DFT results

1. hafnium nickel phosphide HfNi₄P₂ (#136), (001) face, 8.8 Å thick layer: r2SCAN+rVV10 γ_surf 2.44 J/m²
2. lanthanum indium oxide La₄In₂O (#139), (100) face, 9.8 Å thick layer: hybrid DFT (HSE06) (remark: doubtful: it includes the strain energy of another functional's geometry) γ_surf 0.86 J/m²
3. AgPSe(100) slab (#62), 6.1 Å thick layer: PET-MAD-S 1.6 (machine-learned potential) γ_surf 0.15 J/m²
4. rubidium barium bromide RbBaBr₃ (#59), (100) face, 4.9 Å thick layer: vdW-DF3-opt2 (remark: doubtful: it includes the strain energy of another functional's geometry) γ_surf 0.27 J/m²
5. TiCo (Cmcm), (001) surface, 4.0 Å film: MEAM (force field) γ_surf 2.33 J/m²
6. barium iridium phosphide BaIrP (#64), (001) face, 11.5 Å thick layer: r2SCAN+rVV10 γ_surf 1.62 J/m²
7. Al5P3As2 (C2), (100) surface, 4.4 Å film: HISS (remark: doubtful: it includes the strain energy of another functional's geometry) γ_surf 1.48 J/m²
8. palladium selenide Pd₃Se (#63), (100) face, 11.5 Å thick layer: r2SCAN+SOC (remark: doubtful: it includes the strain energy of another functional's geometry) γ_surf 1.36 J/m²